Simulation summary

r2SCAN+U gives Ba₈MgMn₃O₁₂ (Pm) a ΔEf of -2.6 eV/atom.